Within PBEsol on HSE06 geometries, Nb on the Al site in corundum (Al$_{2}$O$_{3}$) (charge 0, spin 1, about C3 symmetry, nucleus: Al with 6 O at 1.84 to 1.97 Å, 2.86 Å from the atom with the most spin, mean of 3 alike) (remark: the isotropic part lacks core polarization) is found to have a ²⁷Al isotropic hyperfine coupling constant of 2.85 MHz and a ²⁷Al anisotropic hyperfine constant b (A∥ = a + 2b) of 0.73 MHz. W on the Al site in wurtzite AlN (charge +2, spin 1/2, about Cs symmetry, nucleus: Al with 4 N at 1.86 to 1.94 Å, 3.08 Å from the atom with the most spin) was studied in HSE06 (remark: the isotropic part lacks core polarization), where its ²⁷Al isotropic hyperfine coupling constant equals 39.3 MHz and its ²⁷Al anisotropic hyperfine constant b (A∥ = a + 2b) equals 2.29 MHz.